Computed values

Within DFT-HSE06, monoclinic BaHBr$_{2}$ in P2/m is found to have a theoretical largest gap near E$_{F}$ of 5.859 eV and a theoretical gap between the highest occupied and lowest unoccupied levels of 5.859 eV.
As incorporated on the Te sublattice (site 5 of 6) in monoclinic Cd$_{2}$ZnTe$_{3}$ in Pm (on 1 of 12 sublattice sites) was studied in AM05, where its theoretical largest gap near E$_{F}$ equals 0.915 eV and its theoretical gap between the highest occupied and lowest unoccupied levels equals 0.000 eV.
Within DFT-HSE06, geikielite (MgTiO$_{3}$) in R$\bar{3}$ is found to have a theoretical largest gap near E$_{F}$ of 5.370 eV and a theoretical gap between the highest occupied and lowest unoccupied levels of 5.370 eV. Experiment gives it a band gap of 3.7 eV (298 K).
Within DFT-r2SCAN, Rh incorporated on the Si sublattice in 2H-SiC in P6$_{3}$mc (on 1 of 36 sublattice sites) (remark: doubtful) is found to have a theoretical largest gap near E$_{F}$ of 1.056 eV. When undoped SiC (2H, P63mc) is measured, the band gap is 3.2 eV.